| Crystal | Space group | System | Functional | Surface energy [J/m²] |
|---|---|---|---|---|
| (10-11) BPt2Sc surface | P6222 | - | DFT-r2SCAN | 1.91 |
| LiAlTiO4 | P4322 | (001) surface | DFT-r2SCAN | 1.19 |
| (102) AsFSrZn surface | P4/nmm | - | DFT-r2SCAN | 0.55 |
| Ti3NbC4 | Cmmm | (201) surface | DFT-r2SCAN | 1.64 |
| ThCo2Ni3 | Cmmm | (041) surface | DFT-r2SCAN | 2.10 |
| (132) AlIn2Sb3 surface | Imm2 | - | r2SCAN+rVV10 | 0.62 |
| (100) Mn6PtRh surface | P4/mmm | - | DFT-r2SCAN | 1.98 |
| (10-1) O6PbTi2 surface | C2/m | - | DFT-r2SCAN | 0.84 |
| YMnAl | Imma | (103) surface | DFT-r2SCAN | 1.41 |
| (21-30) Li2Pd surface | P6/mmm | - | DFT-r2SCAN | 0.79 |
| (0001) AlFeMn7Ta3 surface | P3m1 | - | DFT-r2SCAN | 1.85 |
| (10-1) Ag2Ba2HfSe5 surface | C2/m | - | r2SCAN+rVV10 | 0.57 |